First-principles data

We ran hybrid DFT (HSE06) on Ag<sub>2</sub>Cu<sub>2</sub>TiS<sub>4</sub> in I-42m (remark: without LO-TO splitting) and found that its highest zone-center phonon is 427 cm-1.